We ran r²SCAN on a (11-20)-oriented surface of BaAgAs in P63/mmc, #194 (4.5 Å slab) and found that its average nearest-neighbour interatomic distance is 2.778 Å, its separation of the film's two opposite outermost atomic planes is 2.177 Å and its smallest interatomic separation is 2.531 Å.

When a (0001)-oriented surface of beta-germanium nitride in P63/m, #176 (6.2 Å slab) is calculated with GGA-PBEsol (remark: doubtful), the average nearest-neighbour interatomic distance is 1.784 Å and the smallest interatomic separation is 1.733 Å.

We ran GGA-PBE on a (110)-oriented surface of rock salt indium monotelluride (6.7 Å slab) and found that its average nearest-neighbour interatomic distance is 3.082 Å, its separation of the film's two opposite outermost atomic planes is 4.314 Å and its smallest interatomic separation is 3.073 Å.

When a (111)-oriented surface of antifluorite sodium telluride (12.3 Å slab) is calculated with LDA, the average nearest-neighbour interatomic distance is 3.056 Å, the separation of the film's two opposite outermost atomic planes is 10.04 Å and the smallest interatomic separation is 3.028 Å.

We ran GGA-PBEsol on a (001)-oriented surface of ordered Hf0.5Ti0.5O2 in C2/m, #12 (21.6 Å slab) and found that its average nearest-neighbour interatomic distance is 1.927 Å, its separation of the film's two opposite outermost atomic planes is 21.61 Å and its smallest interatomic separation is 1.819 Å.

When a (110)-oriented surface of L10 PdNi in P4/mmm, #123 (5.6 Å slab) is calculated with GGA-PBEsol, the average nearest-neighbour interatomic distance is 2.538 Å, the separation of the film's two opposite outermost atomic planes is 3.817 Å and the smallest interatomic separation is 2.491 Å.

When a (010)-oriented surface of ordered W0.2Mo0.8 in Fmmm, #69 (4.4 Å slab) is calculated with GGA-PBEsol, the average nearest-neighbour interatomic distance is 2.550 Å, the separation of the film's two opposite outermost atomic planes is 2.101 Å and the smallest interatomic separation is 2.496 Å.

When a (11-20)-oriented surface of Ti2VCN2 in P3m1, #156 (8.9 Å slab) is calculated with GGA-PBEsol, the average nearest-neighbour interatomic distance is 1.992 Å, the separation of the film's two opposite outermost atomic planes is 7.487 Å and the smallest interatomic separation is 1.888 Å.

We ran GGA-PBEsol on a (001)-oriented surface of δ′-dititanium nitride in I41/amd, #141 (8.8 Å slab) and found that its average nearest-neighbour interatomic distance is 2.042 Å, its separation of the film's two opposite outermost atomic planes is 6.822 Å and its smallest interatomic separation is 2.013 Å.

We ran GGA-PBEsol on a (11-20)-oriented surface of Al2NP in R3m, #160 (10.3 Å slab) and found that its average nearest-neighbour interatomic distance is 1.988 Å, its separation of the film's two opposite outermost atomic planes is 9.826 Å and its smallest interatomic separation is 1.820 Å.

We ran GGA-PBE on a (10-10)-oriented surface of PdAuSn2 in P-3m1, #164 (7.3 Å slab) and found that its average nearest-neighbour interatomic distance is 2.721 Å, its separation of the film's two opposite outermost atomic planes is 5.583 Å and its smallest interatomic separation is 2.704 Å.

We ran GGA-PBE on a (100)-oriented surface of beta-GaAlO3 in C2/m, #12 (17.7 Å slab) and found that its average nearest-neighbour interatomic distance is 1.863 Å, its separation of the film's two opposite outermost atomic planes is 15.85 Å and its smallest interatomic separation is 1.821 Å.